Calculations on CdGeTe$_{2}$ (space group P4/mmm) with DFT-PBEsol yield an electronic density of states near the Fermi level (within about 0.2 eV) of 0.315 states/eV per atom and a Fermi velocity averaged over the Fermi surface of 4.229 10⁵ m/s.